1. a 2-atom Ru cluster on α-cristobalite SiO2(101) with 2.4 OSiMe3 and 2.4 OH per nm², lowest heaped or upright form: r2SCAN+rVV10 (remark: may include a change of the surface itself; an atom lies within the surface) minimum Ru-Ru interatomic distance in the cluster 2.14 Å, minimum distance to surface O atoms 2.35 Å, net atomic charge summed over the cluster, Bader method 0.14 e, cluster-projected net spin moment, Hirshfeld scheme 3.9 Bohr magnetons, metal–support adhesion energy of the whole cluster, with the free cluster held in its adsorbed shape (positive if bound) 1.11 eV